Computed values

crystal  symmetry  system  functional  remark  result
GaCd2CuSe4  I-42m  -  an optimally tuned hybrid (PBE-based)  -  tuned share of exact exchange at short range 32.3 %; spread of the Wannier function that it's tuned on 2.78 Å²
Cu4BaGe2  R-3m  -  r²SCAN  -  density 7.09 g/cm³; energy above competing phases 47 meV/atom; cohesive energy 3.85 eV/atom; states at Fermi level 0.33 per eV per atom
B2 MnNi  Pm-3m  interstitial H  r²SCAN  -  binding energy of one added H atom -0.24 eV; volume that one added H atom takes up 1.6 Å³
ZrGe2O6  Pbcn  -  r²SCAN  -  formation energy -2.44 eV per atom
InPd3  Pm-3m  -  r²SCAN  -  net magnetic moment 0.00 μB per atom
CdRh24Co23As24  Pm  -  r²SCAN  -  bulk modulus 194 GPa
PtIn12V3O28  P1  -  r²SCAN  -  density 6.88 g/cm³; energy above competing phases 86 meV/atom; cohesive energy 4.76 eV/atom
Mo6LaS8  R-3  (11-20) surface  RPBE  -  adsorption energy of O by RPBE 0.13 eV; adsorption energy of C by RPBE 3.31 eV; adsorption energy of C less that of O by RPBE 3.178 eV
Ga2MgGeN4  I-42m  ion: Cu, by: interstitial, directions: 1  a learned potential (on structures that it relaxed and DFT didn't)  -  migration barrier for interstitial Cu along the easiest path, by a learned potential 1.19 eV
Cd2PdSr  Cmcm  (130) surface  r²SCAN  -  work function 3.35 eV
Pt2AgSe3  P-3m1  -  HSE06  -  calculated band gap 0.61 eV
Al8Fe4Y  I4/mmm  (100) surface  r²SCAN  on the Al side of (100), nearest to Al  barrier to splitting adsorbed H2O in r2SCAN 0.61 eV